Ge2SiO6 in C2/c
functional: r2SCAN meta-GGA
enthalpy of formation: -2.14 eV/atom